First-principles data

SevenNet-0 (machine-learned potential) run on Pt8Ni (I4/mmm), (100) surface, 16.5 Å film finished: specific surface energy = 1.81 J m⁻²
GGA-PBEsol run on HOSY (P21/m, #11) finished: bulk modulus = 74 GPa
r2SCAN+D3(BJ) run on AlClS (P21/m, #11), Si_Al defect, 1 in every 8 substituted finished: total spin magnetic moment of the cell = 1 Bohr magnetons, maximum site-projected spin moment = 0.231 Bohr magnetons
PBEsol+SOC run on Ni4Pd, (100) surface slab, roughly 7 Å in thickness, a {211} face of the cubic parent, outermost nickel substituted with iron finished: workfunction = 4.44 eV
HSE run on CdPbSe4Sn2 (P2/m, #10), neutral V_Sn defect (site 2 of 2), 32-site supercell finished: calculated largest energy gap near the Fermi level = 0.264 eV, calculated ε(lowest unoccupied) − ε(highest occupied) = 0.000 eV
r²SCAN run on GeZr2(10-10) surface (P-62m, #189), slab thickness = 12.8 Å finished: workfunction = 3.64 eV
PBEsol+DMFT run on Fe13Ge3 (Pm-3m) finished: maximum dynamically screened moment of a d shell in the paramagnetic state = 2.425 Bohr magnetons, maximum equal-time d-shell moment = 2.654 Bohr magnetons
TPSS run on Ga2In2S3Se, two-dimensional (2D) nanosheet (remark: doubtful) finished: ionization potential = 6.26 eV
vdW-DF-cx run on AgAu(001) surface (Pmma, #51), slab thickness = 10.0 Å finished: workfunction = 4.90 eV
HISS run on NiPd2(010) surface (Immm, #71), slab thickness = 9.2 Å (remark: doubtful: it includes the strain energy of another functional's geometry) finished: specific surface energy = 1.22 J m⁻²
SevenNet-0 (machine-learned potential) run on chalcopyrite AlCuTe2, Mn_Al defect, 1 in every 10 substituted finished: substitution energy E_sub = 0.80 eV
r²SCAN run on Co2MoSi3Ti3 (Amm2, #38) finished: ΔE_f = -0.71 eV per atom